Y2Fe5C4 (Fmmm); r2SCAN; energy of formation 0.0 eV/atom
triclinic C$_{16}$H$_8$N$_4$O$_4$ (P$\bar{1}$); r2SCAN+rVV10; energy of formation -0.2 eV/atom
tetragonal In$_5$AuBa (P4/mmm); r2SCAN; energy of formation -0.3 eV/atom
HfNi3 (P63/mmc); r2SCAN; energy of formation -0.5 eV/atom
triclinic MnPbTl$_2$Cl$_6$ (P$\bar{1}$); r2SCAN+U+rVV10; energy of formation -1.4 eV/atom
K2ThCl8 (C2/m); r2SCAN+rVV10; energy of formation -2.0 eV/atom
orthorhombic ZnMg$_{14}$Si (Amm2); r2SCAN; energy of formation 0.0 eV/atom
monoclinic Bi$_2$Pd$_3$Sr$_2$ (C2/m); r2SCAN+rVV10; energy of formation -0.6 eV/atom
tetragonal FeCuLuBaO$_5$ (P4mm); r2SCAN+U; energy of formation -2.5 eV/atom
Co3CdN (Pm-3m); r2SCAN; energy of formation 0.1 eV/atom
Ba2Mg16Zn (R3m); r2SCAN; energy of formation -0.1 eV/atom
monoclinic PbAu$_2$Rb$_2$ (C2/c); r2SCAN; energy of formation -0.3 eV/atom
Sc4NiZn (F-43m); r2SCAN; energy of formation -0.3 eV/atom
monoclinic Sc$_4$N (C2/c); r2SCAN; energy of formation -0.8 eV/atom
hexagonal Am$_4$FeOS$_6$ (P6$_3$mc); r2SCAN; energy of formation -1.9 eV/atom
orthorhombic TiYGe$_4$ (Amm2); r2SCAN; energy of formation -0.5 eV/atom
hexagonal Al$_2$Ac (P6/mmm); r2SCAN; energy of formation -0.5 eV/atom
tetragonal GaZr$_4$Ge (P4/mcc); r2SCAN; energy of formation -0.7 eV/atom
trigonal Al$_3$Ni$_4$Ti$_2$ (P$\bar{3}$m1); r2SCAN; energy of formation -0.5 eV/atom
trigonal Ra$_3$Sb$_2$S$_8$ (P$\bar{3}$m1); r2SCAN+rVV10; energy of formation -1.3 eV/atom
monoclinic Co$_2$Y$_2$La (C2/c); r2SCAN; energy of formation 0.0 eV/atom
orthorhombic Cr$_{13}$V$_3$ (Amm2); r2SCAN; energy of formation 0.0 eV/atom
cubic CuMg$_{23}$Y$_6$ (Fm$\bar{3}$m); r2SCAN; energy of formation -0.1 eV/atom
Ca4Bi2O (I4/mmm); r2SCAN+rVV10; energy of formation -1.8 eV/atom